First-principles data

WOCl4 adsorbed on Si-terminated tetragonal WSi2(112) precovered with 7.2 H per nm², 1.24 nm² cell by rev-vdW-DF2 (remark: the layer rearranges into a higher form than its reference, and a lower one may exist) → d_min(W–Si), adsorbate W to surface Si 2.53 Å, shortest bond from adsorbate W to surface W 3.38 Å, d_min(Cl–Si), adsorbate Cl to surface Si 2.15 Å, d_min(O–Si), adsorbate O to surface Si 1.77 Å, longest W-Cl bond length in the adsorbate 2.81 Å, d_W–O of the adsorbed species 1.83 Å